First-principles data

Within ωB97X-D3(BJ), the reactant complex of the gas-phase protolysis AlF3 + (CH3)2NNH2 → Al(CH3N(CH3)NH)F2 + HF (singlet) is found to have a H-F distance (bond that the reaction forms) of 2.55 Å and a H-F Mayer bond order (bond that the reaction forms) of 0.00. Within ωB97X-D3(BJ), the product complex of the gas-phase reaction HF + Si(OH)3(Si(OH)3) → SiH(OH)3 + SiF(OH)3 (singlet; second reactant: a molecular model of an oxygen vacancy, which is an Si-Si bond; surface modeled: silica) is found to have a H-F distance (bond that the reaction breaks) of 5.68 Å, a H-F Mayer bond order (bond that the reaction breaks) of 0.00, a Si-Si distance (bond that the reaction breaks) of 4.51 Å, a Si-Si Mayer bond order (bond that the reaction breaks) of 0.00, a H-Si distance (bond that the reaction forms) of 1.48 Å and a H-Si Mayer bond order (bond that the reaction forms) of 0.96.